Simulation summary

r²SCAN gives trigonal Sn3ZnS4 [P3m1] a mean electron mass of 0.90 electron masses.